monoclinic CoNi3Si2 (010) surface (P21/m, No. 11), 7.3 Å film
functional: DFT (PBE)
calculated band gap Eg: 0.0 eV

NTi, Bi atom occupying a Ti lattice site (Bi_Ti), 1 in 16
functional: DFT (PBE)
lattice parameter along the a axis: 4.318 angstrom
average distance from the impurity site to the 6 nearest atoms: 2.291 angstrom
change in cell volume per atom: 5.053 %

orthorhombic HfN4TiZr2 (Pmm2, No. 25)
functional: rSCAN
remark: doubtful: it includes the strain energy of another functional's geometry
formation energy from the elements: -2.0 eV per atom

2H-S2Sn (P-3m1, No. 164), two-dimensional structure, 3 layers
functional: DFT (LDA)
cleaving energy: 0.2 J m⁻²